Calculations on cyclo[CH(O)CHCHCHCH]* on Ir(211) with rev-vdW-DF2 yield a d_min(O–Ir), adsorbate O to surface Ir of 2.00 Å, a d_min(C–Ir), adsorbate C to surface Ir of 2.13 Å, an internal O-C bond length of the adsorbate of 1.41 Å and a d_max(C-C) within the adsorbate of 1.54 Å.